Calculations on manganese orthostannate (Mn<sub>2</sub>SnO<sub>4</sub>) (Imma, No. 74) with r2SCAN+U yield an effective mass of electrons of 0.29 m_e.
With r2SCAN+U shifted to the HSE06 gap, we obtain for MgMn<sub>2</sub>Fe<sub>2</sub>(PO<sub>4</sub>)<sub>4</sub> (Pm, No. 6) a static refractive index n(0) of 1.81, an optical permittivity ε<sub>opt</sub> of 3.26, a 589 nm refractive index of 1.94, a long-wavelength Δn of 0.066, a birefringence (λ = 589 nm) of 0.167 and a direct absorption edge (α = 1 μm⁻¹) of 2.18 eV.
With DFT-r2SCAN, we obtain for gadolinium pyrogermanate (Gd<sub>2</sub>Ge<sub>2</sub>O<sub>7</sub>) (P-1, No. 2) a single-crystal elastic constant C11 of 209 GPa, a single-crystal elastic constant C12 of 73.3 GPa, a single-crystal elastic constant C13 of 92.6 GPa, a single-crystal elastic constant C22 of 223 GPa, a single-crystal elastic constant C23 of 67.9 GPa and a single-crystal elastic constant C33 of 201 GPa.
Calculations on C<sub>3</sub>H<sub>4</sub>N<sub>4</sub> (P-1, No. 2) with r2SCAN with spin–orbit coupling yield a SOC-corrected r2SCAN band gap of 2.38 eV.
With DFT-r2SCAN, we obtain for ZrIrPdAl (F-43m, No. 216) a Drude plasma energy ħΩ_p of 4.73 eV, an rms electron group velocity at E<sub>F</sub> of 5.30 ×10⁵ m/s and a ρλ of 12.0 ×10⁻¹⁶ Ω m².
With DFT-HSE06, we obtain for C<sub>14</sub>H<sub>12</sub>N<sub>2</sub>O<sub>4</sub>S (P2<sub>1</sub>, No. 4) a calculated smallest direct band-gap energy E<sub>g</sub>,dir of 3.19 eV and a calculated E<sub>gap</sub> with SO coupling of 3.17 eV.
With DFT-r2SCAN, we obtain for KAu(IO3)4 (C2) a K 3p orbital occupancy per atom of 6.0, an occupied K 3p band center relative to the valence band maximum of -10.87 eV, an Au 5d orbital occupancy per atom of 8.8, an occupied Au 5d band center relative to the valence band maximum of -3.34 eV, an I 5p orbital occupancy per atom of 2.3 and an occupied I 5p band center relative to the valence band maximum of -4.84 eV.
Calculations on Rh<sub>2</sub>Te<sub>3</sub> (R-3c, No. 167) with DFT-r2SCAN yield an imaginary part of the dielectric constant due to interband transitions at 0.5 eV of 26, an imaginary part of the dielectric constant due to interband transitions at 0.75 eV of 39, an imaginary part of the dielectric constant due to interband transitions at 1 eV of 28, an imaginary part of the dielectric constant due to interband transitions at 1.25 eV of 23, an imaginary part of the dielectric constant due to interband transitions at 1.5 eV of 21 and an imaginary part of the dielectric constant due to interband transitions at 2 eV of 20.
With DFT-r2SCAN, we obtain for WSb2O6 (P-1) a ratio of bulk to shear moduli (K/G) of 1.53, a longitudinal acoustic velocity of 3.87 km/s, a speed of sound (transverse waves) of 2.29 km/s, a mean sound speed of 2.54 km/s, a Debye characteristic temperature of 311 K and a lower limit of lattice thermal conductivity of 0.80 W/(m K).
With r2SCAN with spin–orbit coupling, we obtain for C<sub>11</sub>H<sub>15</sub>BO<sub>3</sub> (P-1, No. 2) a valence-band spin-splitting energy of 0.00 meV, a valence-band linear Rashba/Dresselhaus spin-splitting coefficient of 0.00 eV Å, a conduction-electron spin splitting of 0.00 meV and a linear spin-splitting coefficient of the conduction band of 0.00 eV Å.
With DFT-r2SCAN, we obtain for DyNiGe<sub>2</sub> (Immm, No. 71) an E<sub>f</sub> of -0.74 eV atom⁻¹.
With DFT-r2SCAN, we obtain for Nb6WMo5 (Immm) a Nb 4d orbital occupancy per atom of 4.2, a DOS-weighted average of E − E<sub>F</sub> over occupied Nb 4d states of -2.11 eV, a W 5d orbital occupancy per atom of 4.9, a DOS-weighted average of E − E<sub>F</sub> over occupied W 5d states of -2.04 eV, a Mo 4d orbital occupancy per atom of 5.2 and a DOS-weighted average of E − E<sub>F</sub> over occupied Mo 4d states of -2.00 eV.